Simulation summary

| Compound | Functional | Remark | Conduction-edge offset (insulator relative to the semiconductor) [eV] |
|---|---|---|---|
| amorphous CaO on Si3Ge | r2SCAN with hybrid band edges | a learned potential made the glass; this method failed its lab check | 1.715 |